{"formula": "Ag2BaF8Ti", "sg": "P2/m, #10", "case": "vanadium incorporated on the Ti sublattice, 1 in 4", "xc": "DFT (r2SCAN)", "a-axis lattice constant [Å]": 4.519, "b lattice parameter [Å]": 7.600, "cell parameter along the c axis [Å]": 5.502, "average distance from the impurity site to the 6 nearest atoms [Å]": 1.858, "relative variation of the volume per atom [%]": -0.315}
{"formula": "Ag3Hf2Ni (110)", "sg": "P4mm, #99", "case": "7.2 Å film", "xc": "PET-OMat-S (machine-learned potential)", "γ_surf [J/m²]": 1.3}
{"formula": "IrRuSnTi", "sg": "I-4m2, #119", "case": "neutral Ir-on-Ru antisite defect, 32-atom cell, from the pure elements", "xc": "DFT (r2SCAN)", "formation enthalpy [eV]": -0.1}
{"formula": "ordered Ta0.5Nb0.5W3 (010)", "sg": "Imm2, #44", "case": "11.2 Å film", "xc": "hybrid DFT (HSE06)", "remark": "doubtful: it includes the strain energy of another functional's geometry", "γ_surf [J/m²]": 3.5}
{"formula": "L12 Rh3Ta (111)", "case": "8.9 Å film", "xc": "hybrid DFT (HSE06)", "density of electronic states g(E) within roughly 0.2 eV on either side of the Fermi level [states/eV per atom]": 0.691}
{"formula": "BaCu2Si (010)", "sg": "Pmmn, #59", "case": "13.1 Å film", "xc": "hybrid DFT (HSE06)", "density of electronic states g(E) within roughly 0.2 eV on either side of the Fermi level [states/eV per atom]": 0.246}
{"formula": "Mg3TiNi4", "sg": "P4/mmm", "case": "Fe substituting for Ni (9-fold site), 1 in 16", "xc": "hybrid DFT (HSE06)", "density of electronic states g(E) within roughly 0.4 eV on either side of the Fermi level [states/eV per atom]": 0.395}
{"formula": "dicopper tin trisulfide (Cu2SnS3)", "sg": "Imm2, #44", "case": "(010) slab, 22.8 Å film", "xc": "r²SCAN-L", "remark": "doubtful: it includes the strain energy of another functional's geometry", "γ_surf [J/m²]": 0.3}
{"formula": "WMoS2Te2", "sg": "Pm", "case": "sheet, 1 layer", "xc": "hybrid DFT (HSE06)", "computed electronic band gap [eV]": 1.8}
{"formula": "Hf5Si4", "sg": "P-31m, #162", "case": "neutral vacancy on the Si sublattice (8-fold site), 54-atom cell, Si-rich", "xc": "DFT-PBEsol", "formation enthalpy [eV]": 1.0}
{"formula": "Cu2Ru3TaTi4 (11-20)", "sg": "R3m, #160", "case": "6.5 Å film", "xc": "DFT (r2SCAN)", "mean nearest-neighbour distance [Å]": 2.573, "film thickness t from the outermost nuclear positions [Å]": 4.452, "minimum nearest-neighbour distance [Å]": 2.467}
{"formula": "InGa2P3", "sg": "C2", "case": "(100) surface, 11.8 Å film", "xc": "WC", "IP [eV]": 5.2}
{"formula": "F3O3Tl3W", "sg": "R3, #146", "xc": "SCAN+rVV10", "remark": "doubtful: it includes the strain energy of another functional's geometry", "formation energy per atom [eV/atom]": -2.1}
{"formula": "GeMgSb2", "sg": "P3m1, #156", "xc": "DFT (r2SCAN)", "computed electronic band gap [eV]": 0.0}
{"formula": "In3S4", "sg": "P-1, #2", "xc": "hybrid DFT (HSE06)", "density of electronic states g(E) within roughly 0.4 eV on either side of the Fermi level [states/eV per atom]": 0.150}
{"formula": "CoFe", "sg": "P4mm, #99", "case": "neutral vacancy on the Co sublattice (site 3 of 4), 32-atom cell", "xc": "DFT-PBEsol", "avg. 1NN radial relaxation around the defect (+ outward, − inward) [Å]": -0.076, "largest displacement magnitude among host-lattice atoms [Å]": 0.078}
{"formula": "kesterite-type Cu2GeTe4Zn", "xc": "HSE03", "computed electronic band gap [eV]": 0.4}
{"formula": "AlSn4 (001)", "sg": "Ccce, #68", "case": "9.9 Å film", "xc": "hybrid DFT (HSE06)", "work function Φ [eV]": 4.2}
{"formula": "Fe2Ni5Pd4", "sg": "C2/m, #12", "xc": "r²SCAN+rVV10", "density of electronic states g(E) within roughly 0.4 eV on either side of the Fermi level [states/eV per atom]": 0.766, "spin polarization near E_F [%]": -62.86, "max. atomic spin moment m_s [μ_B]": 3.281}
{"formula": "Cu7Ge", "sg": "Immm", "xc": "hybrid DFT (HSE06)", "average volume per atom [A^3/atom]": 12}
{"formula": "Ca2IrO4", "sg": "Cmmm", "case": "neutral Ir-on-Ca antisite, 28-atom cell", "xc": "DFT (r2SCAN)", "density of electronic states g(E) within roughly 0.4 eV on either side of the Fermi level [states/eV per atom]": 0.350}
{"formula": "ZrTaIr2", "sg": "P4/mmm", "case": "(110) surface, 8.4 Å film", "xc": "DFT (r2SCAN)", "mean nearest-neighbour distance [Å]": 2.764, "film thickness t from the outermost nuclear positions [Å]": 7.080, "minimum nearest-neighbour distance [Å]": 2.719}
{"formula": "Cd5OS4", "sg": "I-4m2, #119", "case": "P incorporated on the S sublattice (site 2 of 2), 1 in 12", "xc": "DFT-PBEsol", "remark": "doubtful: it relaxed to a cell whose proportions differ from the given one's by over 8%", "substitution energy E_sub [eV]": 2.4}
{"formula": "Ag2BaGa2Mg2 (10-11)", "sg": "R-3m, #166", "case": "3.9 Å film", "xc": "PET-MAD-S 1.6 (machine-learned potential)", "γ_surf [J/m²]": 0.9}